DFT results

a-SiO2 (F coverage: 4.1 nm⁻²), reaction MoOCl4 → MoOCl3* + Cl* (opening one of the surface's Si-O bonds), lateral cell area 1.45 nm², under 10 Pa of gas; transition-state theory on rev-vdW-DF2//r2SCAN+rVV10 (remark: this method missed its lab check on sticking probabilities; a higher saddle may lie on the way; one patch of a glass that a learned potential made; the slab has a lower form; with estimated vibrations); log10 of the rate constant of the reaction from the adsorbed state in s⁻¹ (250 °C) 0.8
bare copper(111), reaction Ru(PhEt)(Et-chd) → RuC8H12* + C8H10* (Ru(PhEt)(Et-chd) = (1-ethyl-1,4-cyclohexadiene)(ethylbenzene)ruthenium), lateral cell area 1.48 nm², under 10 Pa of gas; transition-state theory on rev-vdW-DF2//r2SCAN+rVV10 (remark: this method missed its lab check on sticking probabilities; an approximate top, which may be no true saddle; with estimated vibrations); log10 of the rate constant of the reaction from the adsorbed state in s⁻¹ (250 °C) 4.1
(0001)-oriented hexagonal La2O3 with a hydroxyl-terminated surface carrying 10.0 OH sites per nm², reaction Hf(NMe2)4 → Hf(NMe2)3* + NMe2* (Hf(NMe2)4 = tetrakis(dimethylamido)hafnium), lateral cell area 1.20 nm², under 10 Pa of gas; transition-state theory on ωB97M-V//r2SCAN+rVV10 (remark: r2SCAN+rVV10 missed its lab check on sticking probabilities; a lower path may exist; includes a rearrangement of the surface; the slab has a lower form; the surface has many forms, and lower ones may exist; with estimated vibrations); log10 of the rate constant of the reaction from the adsorbed state in s⁻¹ (250 °C) -0.7
bare tungsten(110), reaction [Cl]* + Hf(NMe2)4 → NMe2* + [Cl]Hf(NMe2)3 (Hf(NMe2)4 = tetrakis(dimethylamido)hafnium) at a full inhibitor layer of dichlorodimethylsilane (bound by SiMe2Cl2 → SiC2H6* + 2 Cl*; 2.0 per nm²), lateral cell area 1.48 nm², under 10 Pa of gas; transition-state theory on optB88-vdW//r2SCAN+rVV10 (remark: not checked against measurements; from a constrained structure, not a true saddle; with estimated vibrations); log10 of the rate constant of the reaction from the adsorbed state in s⁻¹ (250 °C) 1.3
a-HfO2 with an OH site density of 6.7 sites/nm², reaction O-[C6H15Si]* + Hf(NMe2)4 → O-Hf(NMe2)3* + [C6H15Si]NMe2 (Hf(NMe2)4 = tetrakis(dimethylamido)hafnium) at a full inhibitor layer of butyl(dimethylamino)dimethylsilane (bound by SiMe2(nBu)(NMe2) + H* → SiC6H15* + C2H7N; 2.5 per nm²), lateral cell area 1.19 nm², under 10 Pa of gas; transition-state theory on rev-vdW-DF2//r2SCAN+rVV10 (remark: not checked against measurements; from a constrained structure, not a true saddle; one patch of a glass that a learned potential made; with estimated vibrations); log10 of the rate constant of the reaction from the adsorbed state in s⁻¹ (250 °C) -35.8
clean TiN(100) surface, reaction [C3H4F3S]* + MoCl5 → Cl* + [C3H4F3S]MoCl4 at a full inhibitor layer of CF3C2H4SH (bound by CF3C2H4SH → C3H4SF3* + ½ H2; 5.6 per nm²), less one molecule per cell,, lateral cell area 1.78 nm², under 10 Pa of gas; transition-state theory on rev-vdW-DF2//r2SCAN+rVV10 (remark: not checked against measurements; from a constrained structure, not a true saddle; its electronic state is in doubt; the top may be a constrained point on the way into the layer; with estimated vibrations); log10 of the rate constant of the reaction from the adsorbed state in s⁻¹ (400 °C) 0.0
amorphous MoO3 with 4.1 OH per nm² (a model of molybdenum's native oxide), carrying the product of Ru(chd)(CO)3 → Ru(chd)(CO)2* + CO, reaction Ru(chd)(CO)2* + H2 → RuH(CO)2(chd·H)*, 1.46 nm² cell, gas at 10 Pa; transition-state theory on rev-vdW-DF2//r2SCAN+rVV10 (remark: not checked against measurements; its electronic state is in doubt; one patch of a glass that a learned potential made; the precursor's own reaction is doubtful; with estimated vibrations); log10 of the rate constant of the reaction from the adsorbed state in s⁻¹ (250 °C) 5.4
bare ruthenium(0001), reaction Mn(EtCp)2 → Mn(EtCp)* + EtCp* (Mn(EtCp)2 = bis(ethylcyclopentadienyl)manganese), lateral cell area 1.01 nm², under 10 Pa of gas; transition-state theory on optB88-vdW//r2SCAN+rVV10 (remark: r2SCAN+rVV10 missed its lab check on sticking probabilities; crowded by its periodic images; from a constrained structure, not a true saddle; the adsorbed molecule has a nearly broken bond; with estimated vibrations); log10 of the rate constant of the reaction from the adsorbed state in s⁻¹ (250 °C) 7.8